Ga migration by the interstitial mechanism in TaN [P-62m] was studied in RPBE on r²SCAN geometries (remark: not checked against measurements; may not be converged with the cell's size), where its highest saddle-point energy along the Ga diffusion path relative to bulk Ga equals 10.57 eV.

Be_i diffusion in TiB2 [No. 191] was studied in PBEsol on r²SCAN geometries (remark: not checked against measurements; may not be converged with the cell's size), where its highest saddle-point energy along the Be diffusion path relative to bulk Be equals 6.45 eV.